{"compound": "Cu(111) (bare) against a-Si3N4 terminated by NH2 at 4.3 per nm² and NH at 4.3 per nm²", "system": "initial uptake of HfCl4 after the inhibitor pivalic acid (100 Pa; a full layer wherever it stays), precursor pressure at the surface 10 Pa", "method": "transition-state theory on optB88-vdW//r2SCAN+rVV10 (no better than guessing on published processes)", "remark": "r2SCAN+rVV10 missed its lab check on sticking probabilities; first steps on ideal surfaces, not a film's selectivity; one patch of a glass that a learned potential made; the limits are for a further step that takes 1 s or no time; the slab has a lower form; this approach missed its lab check on selectivity; uptake on Cu(111) is rough; uptake on Si3N4 may be too low", "lower limit of log10 of the uptake rate on Cu(111) over that on Si3N4 (150 °C)": 29.5, "lower limit of log10 of the uptake rate on Cu(111) over that on Si3N4 (250 °C)": 24.1, "lower limit of log10 of the uptake rate on Cu(111) over that on Si3N4 (350 °C)": 20.4, "upper limit of log10 of the uptake rate on Cu(111) over that on Si3N4 (150 °C)": 37.2, "upper limit of log10 of the uptake rate on Cu(111) over that on Si3N4 (250 °C)": 30.6, "upper limit of log10 of the uptake rate on Cu(111) over that on Si3N4 (350 °C)": 26.2}
{"compound": "reaction cyclo[C(CH3)N(CH3)SiN(CH3)]* → SiN(C(CH3)(NCH3))(CH3)* on Ru(10-11)", "method": "r2SCAN+rVV10//rev-vdW-DF2", "remark": "not checked against measurements", "reaction energy (each species adsorbed separately) [eV]": -0.78}
{"compound": "amorphous SiO2 with 4.1 OH/nm²", "system": "MoO2Cl2 adsorbed on a full inhibitor layer of butanoic acid (bound by nPrCOOH + OH* → C4H7O2* + H2O; 3.4 per nm²), less one molecule per cell,, surface cell area 1.45 nm²", "method": "optB88-vdW//r2SCAN+rVV10", "remark": "not checked against measurements; one patch of a glass that a learned potential made; the slab has a lower form", "molecular adsorption energy (negative if bound) [eV]": -0.84}
{"compound": "splitting of chemisorbed CH3CHCH2 into adsorbed CH3CHCH and a hydrogen adatom on Si-terminated CoSi2(111)", "method": "harmonic transition-state theory on optB88-vdW//rev-vdW-DF2", "remark": "the same calculation in rev-vdW-DF2 missed its lab check on barriers; the saddle has no imaginary mode on a rigid slab", "log10 of the forward rate constant in s⁻¹ (200 °C)": 6.5, "log10 of the forward rate constant in s⁻¹ (300 °C)": 7.6, "log10 of the forward rate constant in s⁻¹ (400 °C)": 8.3, "log10 of the backward rate constant in s⁻¹ (300 °C, per site at unit coverages)": 3.8, "log10 of the reaction probability per collision from the gas (300 °C)": -5.9}
{"compound": "freestanding (011)-oriented Hf0.5Zr0.5O2 thin film 8 cation layers thick, cut from the ferroelectric orthorhombic Pca2_1 phase", "system": "2 F in place of one O at a substitution density of 1 per 37 Å² on each surface, polar axis [001], Hf and Zr occupying alternate planes, face polarity assigned from the original cut", "method": "PBEsol on r2SCAN+rVV10 geometries", "remark": "not checked against measurements; the film left that phase as it relaxed, and what it became depends on the search", "excess energy per surface area (mean of both faces, relative to the crystal and free HF and H2O at 0 K) [J/m²]": 0.432, "energy relative to the bulk monoclinic (P21/c) phase and free HF and H2O at 0 K [meV per cation]": 181.7, "vacuum level at the polarization's positive face minus that at its negative face [eV]": -0.03}
{"compound": "dissociation of adsorbed CHOH into adsorbed HCO and adsorbed H on the Si-terminated (021) surface of C49-TiSi2 (indexed with a < c < b)", "method": "optB88-vdW//rev-vdW-DF2", "remark": "not checked against measurements", "reaction energy (each species adsorbed separately) [eV]": -0.67}
{"compound": "gaseous SiCl3I", "method": "PBE0-D3(BJ)", "dipole moment [D]": 0.46, "HOMO energy [eV]": -8.27, "calculated HOMO-LUMO gap [eV]": 6.70, "zero-point energy [kJ/mol]": 17.1, "standard entropy at 298 K [J/(mol K)]": 363, "harmonic wavenumber of the strongest infrared band [cm-1]": 607}
{"compound": "gas-phase reaction Ru(C2H5)Cp(CO)2 + Si(OH)(NH2)3 → Ru(OSi(NH2)3)(C2H5)(CO)2 + CpH", "system": "second reactant: a molecular model of a silanol on nitride; surface modeled: silicon nitride", "method": "transition-state theory with Eckart tunneling on ωB97M-V//ωB97X-D3(BJ)", "remark": "not checked against measurements; another of the model's groups binds in the highest saddle, which may lie too low; part of the path wasn't followed, so the barrier may be higher", "log10 of the rate constant in cm³ molecule⁻¹ s⁻¹ (100 °C, high-pressure limit)": -29.1, "log10 of the rate constant in cm³ molecule⁻¹ s⁻¹ (200 °C, high-pressure limit)": -26.6, "log10 of the rate constant in cm³ molecule⁻¹ s⁻¹ (300 °C, high-pressure limit)": -25.0, "log10 of the rate constant in cm³ molecule⁻¹ s⁻¹ (400 °C, high-pressure limit)": -23.8}
{"compound": "Cu2O(100) with 5.6×10¹⁴ cm⁻² bridging OH (copper native oxide model)", "system": "reaction [C2H5O]* + Ru(tmm)(CO)3 → [C2H5O]Ru(tmm)(CO)2* + CO (Ru(tmm)(CO)3 = tricarbonyl(trimethylenemethane)ruthenium) at a full inhibitor layer of ethanol (bound by EtOH + OH* → C2H5O* + H2O; 5.6 per nm²), less one molecule per cell,, 1.43 nm² supercell, gas pressure 10 Pa", "method": "transition-state theory on rev-vdW-DF2//r2SCAN+rVV10", "remark": "not checked against measurements; a higher saddle may lie on the way; a surface atom is drawn up, over an unknown barrier; an unconfirmed saddle; with estimated vibrations", "log10 of the net rate per site in s⁻¹, ignoring competing reactions (150 °C)": -33.6, "log10 of the net rate per site in s⁻¹, ignoring competing reactions (250 °C)": -26.8, "log10 of the net rate per site in s⁻¹, ignoring competing reactions (350 °C)": -22.2}
{"compound": "atomic F adlayer on N/Ti-terminated TiN(100)", "system": "supercell area of 1.07 nm²", "method": "RPBE//rev-vdW-DF2", "remark": "not checked against measurements; the surface itself rearranges", "mean formation energy per adsorbate (14.9 per nm², against F2(g)) [eV]": -3.21}
{"compound": "Ga-P bond oxidation in an aqueous medium with H2O2 as the oxidizing agent (GaP represented by a Ga(OH)2(H2O)-PH2 cluster)", "system": "with 3 extra water molecules treated explicitly, 1 mol L⁻¹ etchant, oxidation via a multistep mechanism", "method": "r2SCAN-D4/SMD//B3LYP-D4", "remark": "this method missed its lab check; includes the metal's uptake of water; the metal may hold too few waters", "Gibbs energy of the reactant complex relative to the separated reactants (25 °C) [kJ/mol]": -19.9, "Gibbs energy of the first transition state relative to the separated reactants (P-O forms, O-O breaks and 2 H transfers, 25 °C) [kJ/mol]": 46.5, "Gibbs energy of the first intermediate relative to the separated reactants (with the bond whole and no new group other than water on the metal after the oxidant has split, 25 °C) [kJ/mol]": -332.1, "Gibbs energy of the second transition state relative to the separated reactants (Ga-O forms, 25 °C) [kJ/mol]": -310.4, "Gibbs energy of the second intermediate relative to the separated reactants (with the bond whole and a new group other than water on the metal after the oxidant has split, 25 °C) [kJ/mol]": -323.1, "Gibbs energy of the product complex relative to the separated reactants (25 °C) [kJ/mol]": -344.5}
{"compound": "bcc W Σ3(111)[1-10] symmetric tilt grain boundary with interstitial B", "system": "coverage of 1 B per 0.17 nm² of grain boundary, strained in tension perpendicular to the boundary at 0 K without Poisson contraction, 30-site bicrystal supercell with a smallest lateral dimension of 4.5 Å and boundaries separated by 14 Å", "method": "DFT (r2SCAN)", "remark": "not checked against measurements; usually a few % past an instability", "ideal tensile strength (the highest normal stress) [GPa]": 44.8}
{"compound": "substitutional N on the O site in amorphous In-Ga-O (In:Ga = 3:1)", "method": "DFT (r2SCAN)", "remark": "a learned potential made the glass; not checked against measurements, and a related check on crystals missed", "standard deviation over sites of the reaction energy of filling the O vacancy (from ½N2, charge +2 when empty and -1 when filled, Fermi level at the conduction band minimum) [eV]": 0.67}
{"compound": "aqueous [Ru(C4H4O5)(H2O)4]⁺", "system": "octahedral, doublet, ligand bound by 1 alcohol O and 1 carboxyl O, protonated at carboxyl O; ligand, in any protonation state: L-malate", "method": "B3LYP-D4/C-PCM with 12 explicit outer waters", "mean bond length from Ru to the ligand's alcohol O [Å]": 1.943, "mean bond length from Ru to the ligand's carboxyl O [Å]": 2.049, "mean bond length from Ru to water [Å]": 2.091, "number of hydrogen bonds donated to the outer waters": 8, "number of hydrogen bonds accepted from the outer waters": 5}
{"compound": "an extra H atom in amorphous Ti37Al27C36", "system": "in one cell, at the highest saddle of the easiest endless path, with nearby atoms Al 1.66, Ti 1.83, C 2.14 Å away, without zero-point energy", "method": "DFT (r2SCAN)", "remark": "not checked against measurements; for H in metallic glasses such barriers are mostly above the measured ones; a learned potential made the glass", "activation energy of permeation (per atom, from H2 gas) [eV]": 0.67, "activation energy of diffusion [eV]": 1.16}
{"compound": "single Cu adatom on a free-standing pristine 1H-WS2 monolayer", "method": "HSE06+rVV10 on r2SCAN+rVV10 geometries", "remark": "not checked against measurements", "barrier to pass through the sheet from where it lands [eV]": 4.62}
{"compound": "m-ZrO2", "system": "H–H complex (H(i)–H(i)), charge -1, spin 1/2, about C1 symmetry, nucleus: Zr with 7 O at 2.11 to 2.29 Å and 1 H at 2.40 Å, with the most spin", "method": "DD-PBE0 on HSE06 geometries", "remark": "this charge is never the stable one", "net spin on the atom (in its Voronoi cell) [electrons]": 0.383}
{"compound": "lanthanum-doped Al0.83Sc0.17N, rocksalt phase, doping level 2.08% of cation sites", "system": "unstressed, disorder represented by a single Al39Sc8LaN48 quasirandom cell", "method": "DFT-LDA", "remark": "the same calculation in HSE06 missed its lab check", "calculated band gap (counting any defect levels) [eV]": 1.30}
{"compound": "acid hydrolysis of the Si–C bond in the low-k organosilicate cluster model SiF3-CH3 by aqueous H3O⁺", "system": "1 further explicit water, etchant at 1 mol/L, associative path", "method": "LC-ωPBE-D3(BJ)/SMD//B3LYP-D4", "remark": "this method missed its lab check; a structure keeps a stray imaginary mode; with so few waters the separated reactants lie too high, so the etchant seems too reactive", "Gibbs energy of the product complex relative to the separated reactants (25 °C) [kJ/mol]": -1.5}
{"compound": "HBr adsorbed on Mo(321)", "method": "detailed balance with unit sticking on rev-vdW-DF2", "remark": "this method missed its lab check on binding energies", "log10 of the desorption rate constant in s⁻¹ (200 °C)": 8.8, "log10 of the desorption rate constant in s⁻¹ (300 °C)": 9.8, "log10 of the desorption rate constant in s⁻¹ (400 °C)": 10.5}
{"compound": "monoclinic HfO2", "system": "substitutional N impurity at the O site, O site surrounded by 3 Hf atoms averaging 2.08 Å away, m_tot(q = 0) = 1 μB, m_tot(q = -1) = 0 μB, q = -1 not in its ground-state configuration", "method": "hybrid DFT (HSE06)", "remark": "one charge is never the lowest (negative U); the host also self-traps holes; such values missed their lab check", "emission width at 0 K (hole capture at charge -1) [eV]": 0.52}
{"compound": "low-density amorphous structure of InGaZnO4 at 4.75 grams per cubic centimetre", "system": "O atom (bonded to 2 In and 1 Ga at 1.89 to 2.09 Å), defect-free quenched configuration #6", "method": "HSE06 on r2SCAN geometries", "remark": "such values missed their lab check; a learned potential made the glass", "quadrupole coupling C_Q of ¹⁷O [MHz]": 4.29}
{"compound": "C_S in free-standing monolayer 2H-MoS2 under 2% biaxial tensile strain", "method": "hybrid DFT (HSE06)", "remark": "such values missed their lab check", "transition level above valence band (0/-1) [eV]": 1.49, "transition level below conduction band (0/-1) [eV]": 0.26, "transition level relative to the vacuum level (0/-1) [eV]": -4.79}
{"compound": "the intermediate in the aqueous oxidation of the Si-C bond of SiF3-CH3 (a cluster model of a low-k organosilicate) by peracetic acid", "system": "3 further explicit waters, etchant at 1 mol/L, multistep oxidation; at this point: adduct", "method": "B3LYP-D4/C-PCM", "Si-C distance (bond to the leaving group) [Å]": 1.884}
{"compound": "Rh growth on Rh(111) by thermal ALD with (1,3-cyclohexadiene)(ethylcyclopentadienyl)rhodium followed by H2O", "system": "doses: 10 Pa for 2 s then 100 Pa for 10 s, with 5 s purges, chd: 1,3-cyclohexadiene", "method": "a mean-field microkinetic model on rev-vdW-DF2 (worse than guessing on published processes)", "remark": "this model missed its lab check; the model has no sink for the precursor's carbon, so any that stays limits growth; self-limited growth", "net Rh growth per cycle (400 °C) [atoms/nm²]": 1.6}
{"compound": "anatase polymorph of TiO2 with 1 O-site vacancy and substitution of 2 Ti by Dy per 16 formula units", "system": "lowest-energy configuration found, zero stress, space group P1", "method": "r2SCAN+rVV10", "remark": "not checked against measurements; the anatase cell is probably only metastable", "mean bond length of Ti [Å]": 1.934, "effective coordination number of Ti": 5.6, "mean bond length of Dy [Å]": 2.207, "effective coordination number of Dy": 5.7}
{"compound": "monoclinic (P21/c) ZrO2 with Sb on 12.5% of the cation sites and compensating vacancies on 3.12% of the O sites", "system": "stress-free, one quasi-random Zr28Sb4O62 cell", "method": "r2SCAN+rVV10", "mean Bader charge of Sb [e]": 1.99, "mean Bader charge of Zr [e]": 2.68, "mean Bader charge of O [e]": -1.34}
{"compound": "splitting of chemisorbed CHNH into adsorbed HCN and a hydrogen adatom on Al-terminated Al3Ti(110)", "method": "r2SCAN+rVV10//rev-vdW-DF2", "remark": "not checked against measurements", "reaction energy (each species adsorbed separately) [eV]": -0.01}
{"compound": "FeSi-type BeAu", "system": "cell and coordinates from the r²SCAN meta-GGA", "method": "LAK + Boltzmann transport with a constant relaxation time", "remark": "the same calculation in r2SCAN missed its lab check on Hall coefficients for a constant mean free path; the mean Hall coefficient's sign depends on the scattering that is assumed", "ordinary weak-field Hall coefficient at 295 K (negative if electron-like) [×10⁻¹⁰ m³/C]": -0.208}
{"compound": "In-Ga-Zn oxide (amorphous, 5:1:6 metal atomic ratio)", "system": "O atom (bonded to 2 In and 2 Zn; 2.84 Å from the defect) at an O vacancy (charge +2; the missing O was bonded to 2 In and 1 Ga; nearest metals In at 2.2 Å, Ga at 2.5 Å, Zn at 3.2 Å, Zn at 3.3 Å and In at 3.3 Å)", "method": "DFT (r2SCAN)", "remark": "not checked against measurements; a learned potential made the glass; includes a lasting rearrangement of the glass; without the cell's charged background, about 0.2 eV higher per unit of positive charge; with the core hole its sign may differ", "initial-state O 1s binding-energy shift (relative to its element's mean in the defect-free film) [eV]": 0.30, "initial-state O 1s binding-energy shift (relative to the same atom without the defect) [eV]": 0.10}
{"compound": "gas-phase oxidative addition of Si2H6 to PtCl2(CO) to form Pt(SiH3)2Cl2(CO)", "method": "transition-state theory with Eckart tunneling on CCSD(T)//ωB97X-D3(BJ)", "remark": "the same calculation in ωB97M-V missed its lab check on rates; in ωB97M-V at 300 °C it's limited by collisions, so only an upper bound; overstated, as the saddle lies below the reactants; may be far slower at low pressure; its basis overbinds saddles with such heavy atoms, so the barrier is probably too low", "log10 of the rate constant in cm³ molecule⁻¹ s⁻¹ (100 °C, high-pressure limit)": -9.5, "log10 of the rate constant in cm³ molecule⁻¹ s⁻¹ (200 °C, high-pressure limit)": -9.5, "log10 of the rate constant in cm³ molecule⁻¹ s⁻¹ (300 °C, high-pressure limit)": -9.4, "log10 of the rate constant in cm³ molecule⁻¹ s⁻¹ (400 °C, high-pressure limit)": -9.6}
{"compound": "otherwise hydrogen-terminated Si(001) 2x1 surface with non-rebonded SB-type steps", "system": "reaction SnH4(g) → SnH3* + H* (dissociative adsorption) at two neighbouring atoms of a step's edge (bare Si and bare Si), 4.73 nm² supercell", "method": "r2SCAN+rVV10", "remark": "this method missed its lab check on barriers; a barrierless path may exist; a spin crossing wasn't calculated; its electronic state is in doubt", "activation barrier (from the adsorbed state) [eV]": 0.03, "transition-state energy (relative to the separated reactants) [eV]": -0.22, "reverse barrier [eV]": 2.39, "overall barrier (largest rise from any state to a later one) [eV]": 0.03}